First-principles data

[r²SCAN+U] double perovskite La2CoPtO6, at a temperature of 300 K: grain-interior phonon thermal conductivity parallel to a at 100 nm grain size = 3.3 W m-1 K-1, phonon thermal conductivity in the b direction inside one 100 nm grain = 2.9 W m-1 K-1, lattice thermal conductivity along the c axis within a single 100 nm grain = 3.2 W m-1 K-1
[r2SCAN] rhombohedral Ca3Al2(SeO3)6 [R-3c, #167], at a temperature of 300 K: grain-interior phonon thermal conductivity parallel to a at 100 nm grain size = 2.4 W m-1 K-1, phonon thermal conductivity in the b direction inside one 100 nm grain = 2.4 W m-1 K-1, lattice thermal conductivity along the c axis within a single 100 nm grain = 1.8 W m-1 K-1
[r2SCAN] anatase-type TaON, at a temperature of 300 K: grain-interior phonon thermal conductivity parallel to a at 100 nm grain size = 9.6 W m-1 K-1, phonon thermal conductivity in the b direction inside one 100 nm grain = 9.6 W m-1 K-1, lattice thermal conductivity along the c axis within a single 100 nm grain = 2.7 W m-1 K-1
[r²SCAN+U] tetragonal MnSnO4 [I-4m2, #119], at a temperature of 600 K: grain-interior phonon thermal conductivity parallel to a at 100 nm grain size = 5.9 W m-1 K-1, phonon thermal conductivity in the b direction inside one 100 nm grain = 5.9 W m-1 K-1, lattice thermal conductivity along the c axis within a single 100 nm grain = 3.3 W m-1 K-1
[r2SCAN] orthorhombic MgGaCrS4 [Imma, #74], at a temperature of 300 K: grain-interior phonon thermal conductivity parallel to a at 100 nm grain size = 3.5 W m-1 K-1, phonon thermal conductivity in the b direction inside one 100 nm grain = 3.8 W m-1 K-1, lattice thermal conductivity along the c axis within a single 100 nm grain = 3.4 W m-1 K-1
[r²SCAN+U] monoclinic Fe(TeO3)F [P2_1/c, #14], at a temperature of 300 K: grain-interior phonon thermal conductivity parallel to a at 100 nm grain size = 3.4 W m-1 K-1, phonon thermal conductivity in the b direction inside one 100 nm grain = 2.8 W m-1 K-1, lattice thermal conductivity along the c axis within a single 100 nm grain = 3.4 W m-1 K-1
[r²SCAN+U] hexagonal Ba2CrNbO6 [P6_3/mmc, #194], at a temperature of 600 K: grain-interior phonon thermal conductivity parallel to a at 100 nm grain size = 2.3 W m-1 K-1, phonon thermal conductivity in the b direction inside one 100 nm grain = 2.3 W m-1 K-1, lattice thermal conductivity along the c axis within a single 100 nm grain = 2.2 W m-1 K-1
[r2SCAN] marcasite-type FeSe2 [Pnnm], at 600 K: grain-interior phonon thermal conductivity parallel to a at 100 nm grain size = 11 W m-1 K-1, phonon thermal conductivity in the b direction inside one 100 nm grain = 9.4 W m-1 K-1, lattice thermal conductivity along the c axis within a single 100 nm grain = 11 W m-1 K-1